{"compound": "NaBe2InF8", "space_group": "C2/m", "method": "r²SCAN", "principal EFG component V_zz at the Na site [×10²¹ V/m²]": -2.13, "quadrupole asymmetry parameter for sodium": 0.17, "size of the Na NMR quadrupolar coupling C_Q [MHz]": 5.35, "highest-frequency Na NQR line [MHz]": 2.69, "principal EFG component V_zz at the Be site [×10²¹ V/m²]": -0.46, "quadrupole asymmetry parameter for beryllium": 0.18}